Computed values

crystal  symmetry  case  theory  theoretical E$_{gap}$ [eV]
ordered GeS$_{0.25}$Se$_{0.5}$Te$_{0.25}$  Pm, No. 6  +2.25% (001) biaxial strain  DFT-PBEsol  0.77
FeB-type HfSi  Pnma  +0.5% uniaxial strain along [100]  DFT-PBE  0.00
La$_3$Ir$_2$ intermetallic  R-3, No. 148  -  DFT-r2SCAN  0.00
ordered Cs$_{0.5}$K$_{0.5}$PbI$_3$  P4/mmm, No. 123  -  PBE0  2.58